DFT results

[r2SCAN+rVV10] (101)-oriented alpha-cristobalite SiO2 with 4.9 Q3 Si-OH surface sites per nm², band of the O-H stretch of weakly hydrogen-bonded OH bonded to Si (the lower in wavenumber of 2 such; one mode per cell) at the reacting site before the step O-H* + Hf(OEt)4 → O-Hf(OEt)3* + EtOH, cell area 1.6 nm² (remark: such values missed their lab check in r2SCAN+rVV10; rough for a hydrogen-bonded group): anharmonic wavenumber (Morse estimate) = 3500 cm-1